Computed values

Crystal; Symmetry; Case; Functional; Remark; Result; measured
V₂Ga₂O₇; C2/m; -; PBEsol+SOC; -; magnetization M 0.18 μ_B/atom; -
LaTa2Ir2; I4/mmm; Ni substituting for Ir, 25% Ni; BLYP; -; density of electronic states g(E) within roughly 0.4 eV on either side of the Fermi level 0.799 states/eV per atom; -
Zn3SiGe2P6; C2; -; HSE06 hybrid DFT; -; compression modulus 87 GPa; -
delafossite CuYO₂; R3̄m; Ba_{Y}, sublattice concentration 1/7; DD-RSH-CAM; doubtful; calculated largest energy gap near the Fermi level 1.591 eV; undoped CuYO2 (phase not stated): optical gap 3.5 eV
Co7Ni2; P-31m; -; PBEsol+DMFT; -; "maximum PM-phase persistent d-shell moment 0.981 Bohr magnetons; largest instantaneous d-shell moment m_inst 1.662 Bohr magnetons; quasi-particle mass in units of the bare band mass 2.324"; -
ordered TiSi₀.₅Ge₁.₅; C222; neutral Ge_{Si}, 36-atom simulation cell, with respect to the elemental phases; PET-MAD-S 1.6 (machine-learned potential); -; E_form 0.11 eV; -
Ga₈NP₇; R3; neutral P_{Ga} (site 1 of 4), 32-atom simulation cell, with respect to the elemental phases; r2SCAN+D3(BJ)-ATM; -; E_form 1.68 eV; -
Al₄SrO₇; C2/c; Se_{O} (site 4 of 4), sublattice concentration 1/14; HSE06 hybrid DFT; -; "a 13.45 Å; unit cell dimension b 9.125 Å; length of lattice vector c 5.642 Å; average nearest-neighbor distance at the 3-coordinate dopant site 2.370 Å; lattice volume change on a per-atom basis 5.125 %"; -